DFT-PBEsol predicts that rhombohedral ScGaF6 [R-3] has a second-order elastic constant C33 of 81.08 GPa, a second-order elastic constant C44 of 40.49 GPa, an isotropic Poisson ratio (VRH) of -0.077, an isotropic aggregate V_P of 4.079 km/s, a transverse elastic wave velocity in the polycrystal of 2.985 km/s and a θ_D from elastic constants of 398.4 K.

DFT-r2SCAN gives La4Ga3 [R-3] a second-order elastic constant C33 of 36.17 GPa, a second-order elastic constant C44 of 12.25 GPa, an isotropic Poisson ratio (VRH) of 0.371, an isotropic aggregate V_P of 2.946 km/s, a transverse elastic wave velocity in the polycrystal of 1.336 km/s and a θ_D from elastic constants of 147.7 K.

DFT-PBEsol gives tetragonal Sc3HfCd4 [P4/mmm] a second-order elastic constant C33 of 98.45 GPa, a second-order elastic constant C44 of 67.00 GPa and an isotropic Poisson ratio (VRH) of 0.323.

DFT-r2SCAN predicts that hexagonal Sc4GaC2Bi [P-6m2] (lattice fixed to that of Sc4GaC2Sb) has a second-order elastic constant C33 of 199.9 GPa, a second-order elastic constant C44 of 56.86 GPa, an isotropic Poisson ratio (VRH) of 0.243, an isotropic aggregate V_P of 5.841 km/s, a transverse elastic wave velocity in the polycrystal of 3.401 km/s and a θ_D from elastic constants of 432.0 K.

optB88-vdW predicts that 1T-HfSe2 has a second-order elastic constant C33 of 37.81 GPa, a second-order elastic constant C44 of 9.80 GPa and an isotropic Poisson ratio (VRH) of 0.232.

DFT-PBEsol gives hexagonal YRu2Hg3 [P6/mmm] (lattice fixed to that of YRu2Zn3) a second-order elastic constant C33 of 561.5 GPa, a second-order elastic constant C44 of 117.1 GPa, a maximum local spin moment of 0.000 Bohr magnetons, an isotropic Poisson ratio (VRH) of 0.379, an isotropic aggregate V_P of 5.526 km/s and a transverse elastic wave velocity in the polycrystal of 2.441 km/s.

DFT-r2SCAN predicts that trigonal Nb3TiGe2Sn2 [P3m1] has a second-order elastic constant C33 of 186.1 GPa, a second-order elastic constant C44 of 121.0 GPa, an isotropic Poisson ratio (VRH) of 0.320, an isotropic aggregate V_P of 5.102 km/s, a transverse elastic wave velocity in the polycrystal of 2.625 km/s and a θ_D from elastic constants of 324.1 K.

DFT-HSE06 predicts that tetragonal TiAgGe2 [P4/nmm] has a second-order elastic constant C33 of 164.4 GPa, a second-order elastic constant C44 of 62.56 GPa, an isotropic Poisson ratio (VRH) of 0.281, an isotropic aggregate V_P of 5.088 km/s, a transverse elastic wave velocity in the polycrystal of 2.807 km/s and a θ_D from elastic constants of 366.0 K.